Within DFT (r2SCAN), the (100) surface of TbPt2Si (space group Pnma) (ending in Tb over Si) is found to have a change in distance of the outermost Tb atoms from the slab midplane on relaxation of -0.22 angstrom.

Br on Se's site in BiRhSe (space group P213) (in the growth that favours it most) was studied in r2SCAN with HSE06 band edges (remark: further charges may be stable), where its defect formation energy at the valence band maximum (q = +1) equals 0.25 eV and its defect formation energy at the valence band maximum (q = 0) equals 0.93 eV.

Within DFT (r2SCAN), a configurationally random alloy of La3Ir0.25Ta0.75O7 (space group Cmcm) is found to have an average magnitude of the local Ir spin moment (atomic spheres) of 0.80 μB.

Substitutional H on the C site (H_{C}) in boron carbide (space group Cm) (at (0.57, 0, 0.92), Wyckoff 2a) was studied in hybrid DFT (HSE06), where its ZPL of the conduction-band-to-defect transition (initial charge state 0) equals 2.79 eV, its lattice relaxation energy for electron capture by the 0 charge state equals 0.60 eV, its avg. phonon energy (e⁻ capture at q = 0) equals 86 meV, its lower-bound Huang-Rhys factor for capture of an electron by the defect with charge 0 equals 7.0, its classical energy barrier to non-radiative electron capture by the defect in charge state 0 equals 1.99 eV and its PL peak position for radiative electron capture by the 0 charge state equals 2.19 eV.